First-principles data

Within the study of a defect in DD-RSH-CAM (with r²SCAN+rVV10's lattice and size correction), interstitial Ag in wurtzite ZnTe (P63mc) is found to have a defect's donor level by DD-RSH-CAM, below the conduction-band bottom of 0.59 eV, a defect's acceptor level by DD-RSH-CAM, above the valence-band top of 2.65 eV and a defect's deepest level by DD-RSH-CAM, from the nearer band edge of 0.59 eV. Interstitial Cl (Clᵢ) in C₂F₆ (#12) was studied in the study of a defect in DD-RSH-CAM (with r²SCAN+rVV10's lattice and size correction), where its defect's donor level by DD-RSH-CAM, below the conduction-band bottom equals 12.15 eV, its defect's acceptor level by DD-RSH-CAM, above the valence-band top equals 9.09 eV and its defect's deepest level by DD-RSH-CAM, from the nearer band edge equals 6.76 eV. Within the study of a defect in DD-RSH-CAM (with r²SCAN's lattice and size correction), a Ca dopant on a Sc site (Ca_Sc) in ScAl₃N₄ (#38) is found to have a defect's donor level by DD-RSH-CAM, below the conduction-band bottom of 3.45 eV, a defect's acceptor level by DD-RSH-CAM, above the valence-band top of 1.96 eV and a defect's deepest level by DD-RSH-CAM, from the nearer band edge of 1.96 eV. Within the study of a defect in DD-RSH-CAM (in r²SCAN's lattice), an Ag dopant on an In site (Ag_In) in brownmillerite Sr₂In₂O₅ is found to have a defect's donor level by DD-RSH-CAM, below the conduction-band bottom of 2.65 eV, a defect's acceptor level by DD-RSH-CAM, above the valence-band top of 1.80 eV and a defect's deepest level by DD-RSH-CAM, from the nearer band edge of 1.80 eV. Within the study of a defect in DD-RSH-CAM (with r²SCAN's lattice and size correction), an Ag dopant on a Cd site (Ag_Cd) in MgCdSi₂P₄ (#82) is found to have a defect's donor level by DD-RSH-CAM, below the conduction-band bottom of 2.04 eV, a defect's acceptor level by DD-RSH-CAM, above the valence-band top of 0.71 eV and a defect's deepest level by DD-RSH-CAM, from the nearer band edge of 0.71 eV. Within a hydrogen-like model (on r²SCAN+rVV10's band mass), interstitial Ga (Gaᵢ) in epsilon-InSe (remark: a hydrogen-like estimate) is found to have a defect's donor level by DD-RSH-CAM, below the conduction-band bottom of 0.02 eV and a defect's deepest level by DD-RSH-CAM, from the nearer band edge of 0.02 eV. A vanadium dopant on a Sc site in wolframite-type ScTaO₄ was studied in the study of a defect in DD-RSH-CAM (with r²SCAN's lattice and size correction), where its defect's donor level by DD-RSH-CAM, below the conduction-band bottom equals 4.61 eV, its defect's acceptor level by DD-RSH-CAM, above the valence-band top equals 4.96 eV and its defect's deepest level by DD-RSH-CAM, from the nearer band edge equals 2.47 eV. Within the study of a defect in DD-RSH-CAM (with r²SCAN+rVV10's lattice and size correction), interstitial Ge (Geᵢ) in InSiTe₃ (#162) is found to have a defect's donor level by DD-RSH-CAM, below the conduction-band bottom of 0.22 eV and a defect's deepest level by DD-RSH-CAM, from the nearer band edge of 0.31 eV. Within the study of a defect in DD-RSH-CAM (with r²SCAN's lattice and size correction), interstitial C (Cᵢ) in MgCdSi₂As₄ (#82) is found to have a defect's donor level by DD-RSH-CAM, below the conduction-band bottom of 1.18 eV, a defect's acceptor level by DD-RSH-CAM, above the valence-band top of 1.44 eV and a defect's deepest level by DD-RSH-CAM, from the nearer band edge of 0.76 eV. Within the study of a defect in DD-RSH-CAM (with r²SCAN+rVV10's lattice and size correction), a S vacancy defect (Vac_S) in MgCd₃S₄ (#215) is found to have a defect's donor level by DD-RSH-CAM, below the conduction-band bottom of 1.46 eV and a defect's deepest level by DD-RSH-CAM, from the nearer band edge of 1.46 eV. Mn on Ga's site in La3Ga5O12 (Ia-3d) was studied in the study of a defect in DD-RSH-CAM (with r²SCAN's lattice and size correction), where its defect's donor level by DD-RSH-CAM, below the conduction-band bottom equals 4.09 eV and its defect's acceptor level by DD-RSH-CAM, above the valence-band top equals 3.42 eV. Within the study of a defect in DD-RSH-CAM (with r²SCAN's lattice and size correction), interstitial Cl in MgSiAsP (I212121) is found to have a defect's donor level by DD-RSH-CAM, below the conduction-band bottom of 0.65 eV, a defect's acceptor level by DD-RSH-CAM, above the valence-band top of 1.38 eV and a defect's deepest level by DD-RSH-CAM, from the nearer band edge of 0.65 eV. Within a hydrogen-like model (on r²SCAN's band mass), interstitial Na (Naᵢ) in orthorhombic AgInS₂ (remark: a hydrogen-like estimate) is found to have a defect's donor level by DD-RSH-CAM, below the conduction-band bottom of 0.02 eV and a defect's deepest level by DD-RSH-CAM, from the nearer band edge of 0.02 eV. Within the study of a defect in DD-RSH-CAM (with r²SCAN's lattice and size correction), interstitial P in beta-Ga2O3 (C2/m) is found to have a defect's donor level by DD-RSH-CAM, below the conduction-band bottom of 1.27 eV, a defect's acceptor level by DD-RSH-CAM, above the valence-band top of 4.46 eV and a defect's deepest level by DD-RSH-CAM, from the nearer band edge of 1.97 eV. Within the study of a defect in DD-RSH-CAM (with r²SCAN+rVV10's lattice and size correction), a Te-on-Cd antisite (Te_Cd) in Cd₂Zn₂Te₃Se (#5) is found to have a defect's donor level by DD-RSH-CAM, below the conduction-band bottom of 1.50 eV, a defect's acceptor level by DD-RSH-CAM, above the valence-band top of 1.64 eV and a defect's deepest level by DD-RSH-CAM, from the nearer band edge of 0.69 eV. Within the study of a defect in DD-RSH-CAM (with r²SCAN's lattice and size correction), Ca on Lu's site in M'-LuTaO4 (P2/c) is found to have a defect's donor level by DD-RSH-CAM, below the conduction-band bottom of 5.43 eV, a defect's acceptor level by DD-RSH-CAM, above the valence-band top of 1.68 eV and a defect's deepest level by DD-RSH-CAM, from the nearer band edge of 1.68 eV. Interstitial Li (Liᵢ) in wurtzite SiC was studied in a hydrogen-like model (on r²SCAN's band mass) (remark: a hydrogen-like estimate), where its defect's donor level by DD-RSH-CAM, below the conduction-band bottom equals 0.05 eV and its defect's deepest level by DD-RSH-CAM, from the nearer band edge equals 0.05 eV. A Na dopant on an Y site (Na_Y) in monoclinic Y₂WO₆ was studied in the study of a defect in DD-RSH-CAM (with r²SCAN's lattice and size correction), where its defect's donor level by DD-RSH-CAM, below the conduction-band bottom equals 3.89 eV, its defect's acceptor level by DD-RSH-CAM, above the valence-band top equals 2.46 eV and its defect's deepest level by DD-RSH-CAM, from the nearer band edge equals 2.46 eV. Within a hydrogen-like model (on r²SCAN+rVV10's band mass), a Hg-on-S antisite (Hg_S) in Hg₂CdS₃ (#9) (remark: a hydrogen-like estimate) is found to have a defect's donor level by DD-RSH-CAM, below the conduction-band bottom of 0.00 eV and a defect's deepest level by DD-RSH-CAM, from the nearer band edge of 0.02 eV. Within the study of a defect in DD-RSH-CAM (with r²SCAN+rVV10's lattice and size correction), a Kr dopant on a Bi site (Kr_Bi) in Sr₅Bi₃N (#140) is found to have a defect's donor level by DD-RSH-CAM, below the conduction-band bottom of 0.16 eV and a defect's deepest level by DD-RSH-CAM, from the nearer band edge of 0.16 eV. Interstitial H (Hᵢ) in NdSI (#166) was studied in the study of a defect in DD-RSH-CAM (with r²SCAN+rVV10's lattice and size correction) (remark: 4f levels left out), where its defect's donor level by DD-RSH-CAM, below the conduction-band bottom equals 1.74 eV, its defect's acceptor level by DD-RSH-CAM, above the valence-band top equals 2.16 eV, its defect's deepest level by DD-RSH-CAM, from the nearer band edge equals 1.74 eV and its formation energy of interstitial H⁺ at the valence-band top, from H2 gas, by DD-RSH-CAM equals -0.29 eV. Within a hydrogen-like model (on r²SCAN+rVV10's band mass), a Cd dopant on an As site (Cd_As) in MgHgSn₂As₄ (#82) (remark: a hydrogen-like estimate) is found to have a defect's donor level by DD-RSH-CAM, below the conduction-band bottom of 0.00 eV.